We ran GGA-PBEsol on Ru4Pt3 (110) [#139] (thickness t = 9.5 Å) and found that its computed electronic band gap is 0.00 eV.
When Ti2CrZn (110) [#123] (thickness t = 8.7 Å) is calculated with r²SCAN, the computed electronic band gap is 0.00 eV.